Calculated properties

crystal	space group	method	remark	result
monoclinic Ba$_{3}$HfTi$_{2}$P$_{6}$	C2/m, no. 12	r2SCAN+D3(BJ)+SOC	-	density of electronic states g(E) within roughly 0.4 eV on either side of the Fermi level 0.230 states/eV per atom; alloy formation enthalpy from the R$\bar{3}$m parent compounds BaTiP$_{2}$ and BaHfP$_{2}$ 8.154 meV atom⁻¹
hexagonal Hf$_{3}$TiC$_{2}$N$_{2}$	P$\bar{6}$m2, no. 187	HSE	without LO-TO splitting	top zone-centre optical mode 749 cm⁻¹